DFT results

Al at the coherent twin boundary of a Σ3 (111)[1-10] symmetric tilt bicrystal of fcc Cu, substituting for Cu, 6.02 solute atoms per nm² by r2SCAN (remark: the solute's site lies off the boundary plane) → closest Al-Cu approach 2.53 Å, q_Bader(Al solute) 1.76 e, increase in normal expansion over the pure, solute-free grain boundary 0.06 Å